compound; case; functional; remark; result
a 3-atom Pt cluster on Mo(110), with half a layer of O in threefold hollows (2×1); lowest form found, including any reaction with the surface; r²SCAN+rVV10; it reacts with the surface, and a lower structure may well be missing; "d_min(Pt-Pt) in the cluster 2.73 Å; shortest interatomic distance to Mo in the surface 2.52 Å; total Bader charge of the cluster -1.68 e; net spin magnetization of the cluster by Hirshfeld partitioning 0.0 μB; cluster–support adhesion energy, E_adh (gas-phase cluster fixed in the adsorbed geometry as reference, positive for binding) 13.47 eV"
a 5-atom Pt cluster on hydroxylated monoclinic HfO2(-111), with 2.3 terminal OH and 2.3 bridging OH per nm²; lowest heaped or upright form; r²SCAN+rVV10; -; "d_min(Pt-Pt) in the cluster 2.49 Å; shortest interatomic distance to O in the surface 2.03 Å; total Bader charge of the cluster -0.23 e; net spin magnetization of the cluster by Hirshfeld partitioning 0.0 μB; cluster–support adhesion energy, E_adh (gas-phase cluster fixed in the adsorbed geometry as reference, positive for binding) 7.15 eV"